DFT results

With transition-state theory on HSE06-D3(BJ)//r²SCAN+rVV10, we obtain for the etch step (*O)3Si(OH) + HF(g) + H2O(g) → (*O)2SiF(OH) + *OH + H2O(g) (HF breaking the Si-O back bond, with H2O as the proton's relay) on amorphous SiO2 terminated by -OSi(CH₃)₃ at 2.1 nm⁻² and -OH at 2.1 nm⁻² (four-coordinate Si site, Si-O = 1.60/1.61/1.62/1.65 Å in the initial state, 1.61 Å bond dissociates, 1.45 nm² periodic cell) (remark: r2SCAN+rVV10 missed its lab check on barriers; a higher saddle may lie on the way; a lower path may exist; one patch of a glass that a learned potential made; one site of one small amorphous model; the products lie above the transition state) a log10 of the rate constant of crossing the barrier in s⁻¹ (from the adsorbed state, 25 °C) of -14.2, a log10 of the rate constant of crossing the barrier in s⁻¹ (from the adsorbed state, 250 °C) of -2.4 and a log10 of the rate constant of crossing the barrier in s⁻¹ (from the adsorbed state, 600 °C) of 4.0.